First-principles data

Crystal & System & Functional & Remark & Gain ΔN$_s$ in sphere-integrated s-state occupation, referenced to the same atom in the defect-free system \\
\hline
amorphous In-Ga-Zn-O (In:Ga:Zn = 2:3:1) & In atom (with a share of the trapped electrons; neighbours O at 2.09, 2.24, 2.32, 2.36 and 2.43 Å; nearest metal Ga at 2.66 Å; 1.85 Å from the defect) at an O vacancy (charge 0; the missing O was bonded to 2 In and 2 Ga; nearest metals Ga at 1.6 Å, In at 1.8 Å, In at 2.5 Å, Ga at 2.8 Å and Zn at 2.9 Å) & DFT (r2SCAN) & a learned potential made the glass & 0.11 \\
am-Ga$_2$O$_3$ & Ga atom (with a share of the trapped electrons; neighbours O at 1.89, 2.03, 2.04 and 2.10 Å; nearest metal Ga at 2.42 Å; 3.63 Å from the defect) at an O vacancy holding one H (charge -1; as H on metal; the missing O was bonded to 3 Ga; nearest metals Ga at 1.9 Å, Ga at 2.0 Å, Ga at 2.2 Å, Ga at 3.0 Å and Ga at 3.2 Å) & DFT (r2SCAN) & a learned potential made the glass; metals trap two of the electrons & 0.10 \\